Calculated properties

| formula | symmetry | method | result |
|---|---|---|---|
| hexagonal LiBaP | P63/mmc | r²SCAN+rVV10 | quadrupole coupling size (Ba) 26.1 MHz; highest NQR line (Ba) 13.1 MHz; field gradient Vzz (P) 0.52 ×10²¹ V/m²; field gradient's asymmetry (P) 0.00 |
| C13H13ClFNO6 | P21 | r²SCAN+rVV10 | electrons per atom (filled shells, N 2p) 1.9; band centre from the valence band top (filled shells, N 2p) -7.79 eV; electrons per atom (filled shells, Cl 3p) 5.1; band centre from the valence band top (filled shells, Cl 3p) -2.74 eV; electrons per atom (filled shells, F 2p) 5.3; band centre from the valence band top (filled shells, F 2p) -5.36 eV |